First-principles data

When a Mg-on-Si substitution in β-Si3N4 (charge -2, Cs symmetry, local vibrational mode: the 3rd highest of 3, mostly of atoms other than the defect's Mg) is calculated with HSE06 at r²SCAN's lattice (remark: may lie within the host's longitudinal optical band), the mode frequency (harmonic) is 1193 cm⁻¹. When Na on Al's site in AlSb [F-43m] is calculated with r²SCAN+rVV10, the nearest-neighbor Na-Sb distance (charge state -1) is 2.81 Å, the off-center displacement of Na (charge state -1) is 0.76 Å, the nearest-neighbor Na-Sb distance (charge state -2) is 2.74 Å and the off-center displacement of Na (charge state -2) is 0.63 Å. When the gas-phase ion-pair formation e⁻ + Rh(MeCp)2 → Rh(MeCp)⁺ + MeCp⁻ + e⁻ is calculated with r²SCAN-D4//ωB97X-D3(BJ) (remark: not checked against measurements), the 0 K thermochemical limit for the reaction is 8.53 eV. When one Ar atom in amorphous TiO2 (at one cell's lowest site, centred 2.11 Å from the nearest atom of the undisturbed glass, closest contact Ar to O 2.61 Å) is calculated with PBE0-D3(BJ) on r²SCAN+rVV10 geometries (remark: not checked against measurements; a learned potential made the glass), the E_sol (vs. free gas, < 0 if bound) is 1.16 eV. When the aqueous equilibrium [SiO(OH)3]⁻ + C3H6O3 ⇌ [Si(C3H4O3)(OH)3]⁻ + H2O (ligand, in any protonation state: L-lactate) is calculated with PBE0-D3(BJ)/SMD//B3LYP-D4 with no outer waters (remark: not checked against measurements, and ωB97M-V/SMD's mean absolute error on binding constants is 8.1 log units), the logarithm of the equilibrium constant (log_10 K) at 25 °C is 9.9. When the reaction MoOCl4 → MoOCl3* + Cl* at a full inhibitor layer of bis(dimethylamino)dimethylsilane (bound by SiMe2(NMe2)2 → SiC6H17N2* + ½ H2; 2.0 per nm²), less one molecule per cell, on bare Mo(110) (1.54 nm² cell) is calculated with r²SCAN+rVV10 (remark: not checked against measurements; other bonds change too), the energy of the adsorbed products relative to the separated reactants is -7.58 eV. We ran RPBE on rescaled r²SCAN geometries on a free-standing [100] NW (diameter 0.43 nm) of Ir [Fm-3m] (4 atoms per repeat) (remark: not checked against measurements) and found that its formation energy per atom relative to the parent bulk crystal at 0 K is 2.462 eV/atom and its excess energy per unit nominal surface area at 0 K is 2.95 J/m^2. When SiCl2F(ads) → SiCl2(ads) + F(ads) on tetragonal MoSi2(110) (Mo/Si termination) is calculated with optB88-vdW//rev-vdW-DF2 (remark: not checked against measurements), the ΔE_rxn (species adsorbed separately) is 0.67 eV. We ran HSE06-D3(BJ)//r²SCAN+rVV10 on the reaction Hf* + TMEDA(g) → Hf(TMEDA)* (TMEDA = tetramethylethylenediamine) at a top Hf atom (originally bonded to 6 F) on HfF4(100) surface (1.52 nm² cell) (remark: not checked against measurements) and found that its energy of reaction for ligand uptake is -1.66 eV. When gaseous PtS2 (name: platinum disulfide) is calculated with binary-encounter-Bethe (BEB) theory on Hartree-Fock orbitals with an ωB97M-V threshold (remark: not checked against measurements; its ionization threshold is unsure; Hartree-Fock's electronic state may differ from DFT's; spin-contaminated), the total electron impact ionisation cross-section at 10 eV is 0.0466 Å², the total electron impact ionisation cross-section at 12 eV is 0.606 Å², the total electron impact ionisation cross-section at 15 eV is 2.25 Å², the total electron impact ionisation cross-section at 20 eV is 5.12 Å², the total electron impact ionisation cross-section at 30 eV is 8.77 Å² and the total electron impact ionisation cross-section at 50 eV is 11.6 Å². We ran r²SCAN+rVV10 on a (10-10) slab in vacuum with 8 cation layers cleaved from bulk wurtzite GaN (space group P6_3mc) (bare) (remark: not checked against measurements) and found that its ⟨M–N⟩ bond length of 3-coordinated surface N atoms is 1.86 Å, its average net atomic charge (Bader) of surface nitrogen with 3 cation neighbors is -1.54 e, its ⟨M–N⟩ bond length of 4-coordinated surface N atoms is 1.94 Å and its average net atomic charge (Bader) of surface nitrogen with 4 cation neighbors is -1.59 e. We ran r²SCAN+rVV10 on MoCl5 adsorbed on NH2-functionalized α-cristobalite SiO2(101) (4.9 groups nm⁻²) (1.63 nm² cell) (remark: not checked against measurements; the slab has a lower form; the surface is metastable, as it has a lower form) and found that its ΔE_ads for the molecularly adsorbed state (negative = stable) is -1.60 eV.